Computed values

| Crystal | Case | Theory | Remark | Hf 4f7/2 core ionization energy (relative to the vacuum level of the surface with no adsorbate, calibrated using one experimental peak) [eV] |
|---|---|---|---|---|
| clean m-HfO2(001) | surface Hf atom (bonded to 5 O, and to N of the adsorbate; 0.6 Å below the adsorbate-free surface's top heavy atom; one of 2 alike) beside reacted Ta(NMe2)5 (split into C8H24N4Ta (on Hf and O) and C2H6N (on Hf)), coverage 0.95 per nm² | PBEsol ΔSCF on r2SCAN+rVV10 geometries | its lab check passed, but had no case like this; the surface is metastable, as it has a lower form; includes a rearrangement of the slab; its calibration, in a metal, may not carry over; other products may be lower; less sure for a transition metal in a compound | 21.31 |